Calculated properties

| Compound | Space group | Theory | Result |
|---|---|---|---|
| H2AlCoO4 | Cm, No. 8 | r2SCAN+rVV10 | mean nearest-neighbour (NN) distance of cobalt for a coordination number of 6 1.906 Å; mean nearest-neighbour (NN) distance of aluminum for a coordination number of 6 1.896 Å |
| Co2Ir2Sb4TeSe3 | P1, No. 1 | hybrid DFT (HSE06) | mean nearest-neighbour (NN) distance of cobalt for a coordination number of 6 2.516 Å |